* fourth intermediate in the aqueous oxidation of the Cd-Te bond of Cd(OH)(H2O)2-TeH (a cluster model of CdTe) by H2O2, 3 further explicit waters, etchant at 1 mol/L, multistep oxidation; at this point: with the bond whole and a new group other than water on the metal after the oxidant has split: B3LYP-D4/C-PCM Cd–Te_LG distance (LG: leaving group) 2.907 Å